DFT results

Within r2SCAN+rVV10 with HSE06 band edges, the S_P defect in HgIn₄P₄S [R3m, rhombohedral] (Wyckoff 3a (0, 0, 0.05), at the chemical potential limit that most favors the defect) is found to have an E_form at the VBM (q = +1) of -0.67 eV and an E_form at the VBM (q = 0) of 0.50 eV.
Ir vacancy in Hf2RhIrAs2 [Pm] (site 1b at 0.69 0.5 0.56, in the growth that favours it most) was studied in r2SCAN with HSE06 band edges, where its E_form at the VBM (q = +1) equals 0.68 eV and its E_form at the VBM (q = 0) equals 1.24 eV.